Q: What does GW (G0W0 from PBE) give for antifluorite Na2Se (Fm-3m, #225) (+2% biaxial strain parallel to (110))?
A: The calculated min. direct gap is 3.460 eV.

In the lab, TlI (Cmcm) shows a band gap of 2.8 eV.
Task: estimate the GW (G0W0 from PBE) result for NaCl-type TlI.
Answer: calculated min. direct gap 2.819 eV